First-principles data

Formula; Symmetry; System; Method; Result
CuTi₂O₂(PO₄)₂ (10-1); P2₁/c; outermost layer TiO₂, subsurface O, from the bulk band edges; HSE; conduction band minimum below the vacuum level 4.6 eV
Li₈TaNb₇O₂₄; R3; Li interstitial migration, ion charge: 1, path: the easiest; HSE06 on a learned potential's paths; migration barrier 0.76 eV